Simulation summary

r2SCAN meta-GGA predicts that the (112) facet of ZrThPb$_2$O$_6$ (P4bm, no. 100) has a surface energy σ of 0.6 J m-2. r2SCAN meta-GGA predicts that HfZrC2 (R-3m) has a room-temperature resistivity of 15 uOhm cm.